Calculated properties

When trigonal NiTe₂(0001) on top of hexagonal SrPd₅(10-10) is calculated with r²SCAN+rVV10, the work of separation per unit area is 2.15 J/m², the shortest interatomic distance across the interface is 2.56 Å and the V_CPD is -0.648 eV.
We ran r²SCAN+rVV10 on cubic Ca(100) on top of A15 Nb₃Au(100) and found that its work of separation per unit area is 2.28 J/m², its shortest interatomic distance across the interface is 2.94 Å and its V_CPD is -1.71 eV.
We ran r²SCAN+rVV10 on orthorhombic ZnSiN₂(100) on top of orthorhombic ZnGeN₂(100) and found that its work of separation per unit area is 4.22 J/m², its shortest interatomic distance across the interface is 1.75 Å and its interface dipole Δ is -0.0953 eV.
When tetragonal TiGa₃(001) on top of hexagonal PtSn(10-10) is calculated with r²SCAN+rVV10, the work of separation per unit area is 2.02 J/m², the shortest interatomic distance across the interface is 2.56 Å and the V_CPD is -0.349 eV.
When fluorite CaF₂(111) on top of cubic BaO(100) is calculated with r²SCAN+rVV10, the work of separation per unit area is 0.302 J/m², the shortest interatomic distance across the interface is 2.89 Å and the interface dipole Δ is 0.115 eV.
When PuBr3-type DyCl₃(001) on top of c-BN(110) is calculated with r²SCAN+rVV10, the work of separation per unit area is 0.267 J/m², the shortest interatomic distance across the interface is 2.93 Å and the interface dipole Δ is -0.152 eV.
When Fm-3m YH2(111) on Fm-3m HfN(100) is calculated with r²SCAN+rVV10, the work of separation per unit area is 1.74 J/m², the shortest interatomic distance across the interface is 1.92 Å and the V_CPD is 0.697 eV.
When fcc Au(111) on top of orthorhombic NdRhO₃(100) is calculated with r²SCAN+rVV10 (remark: this method failed a lab check: work of separation), the work of separation per unit area is 1.30 J/m².
We ran r²SCAN+rVV10 on rock-salt KF(100) on top of cubic CdTe(110) and found that its work of separation per unit area is 0.224 J/m², its shortest interatomic distance across the interface is 2.27 Å and its interface dipole Δ is -1.49 eV.
We ran r²SCAN+rVV10 on tetragonal Mo₃B₂(100) on top of cubic BAs(100), coincidence cell 2 (remark: this method failed a lab check: work of separation) and found that its work of separation per unit area is 3.54 J/m².
When trigonal MgCl₂(0001) on top of ilmenite-type CaSnO₃(0001) is calculated with r²SCAN+rVV10, the work of separation per unit area is 0.254 J/m², the shortest interatomic distance across the interface is 2.93 Å and the interface dipole Δ is 0.139 eV.
We ran r²SCAN+rVV10 on cubic Ar(111) on top of trigonal CaMg₂N₂(0001) and found that its work of separation per unit area is 0.145 J/m², its shortest interatomic distance across the interface is 3.21 Å and its interface dipole Δ is -0.734 eV.
We ran r²SCAN+rVV10 on cubic GaP(110) on top of orthorhombic Sb₂S₃(100) and found that its work of separation per unit area is 0.354 J/m², its shortest interatomic distance across the interface is 2.47 Å and its interface dipole Δ is 0.733 eV.
When InSe(0001) [P6₃/mmc] on top of rhombohedral CrGeTe₃(0001) is calculated with r²SCAN+rVV10, the work of separation per unit area is 0.273 J/m², the shortest interatomic distance across the interface is 3.83 Å and the interface dipole Δ is 0.0652 eV.
We ran r²SCAN+rVV10 on fcc Co(100) on top of rock-salt SrPo(100) (remark: this method failed a lab check: work of separation) and found that its work of separation per unit area is 1.23 J/m².
We ran r²SCAN+rVV10 on hexagonal SrCuAs(10-10) on top of tetragonal NaMgAs(001) and found that its work of separation per unit area is 0.781 J/m², its shortest interatomic distance across the interface is 2.38 Å and its interface dipole Δ is 1.35 eV.